Calculated properties

Crystal & Theory & Remark & Result \\
\hline
bcc Nb (110) on top of tetragonal CuBSe$_{2}$ (110) & r2SCAN+rVV10 & this method failed a lab check: work of separation & work of separation 2.42 J/m² \\
bcc Li (100) on top of tetragonal Zr$_{5}$Te$_{4}$ (110) & r2SCAN+rVV10 & - & work of separation 0.923 J/m²; shortest distance across 2.63 Å; contact potential -0.504 eV \\
F-43m BAs(111)B on P63/mmc WSe2(0001) & r2SCAN+rVV10 & - & work of separation 0.286 J/m²; shortest distance across 3.66 Å \\
hexagonal Zr$_{5}$Ge$_{3}$ (10-10) on top of cubic GaN (110) & r2SCAN+rVV10 & this method failed a lab check: work of separation & work of separation 3.50 J/m² \\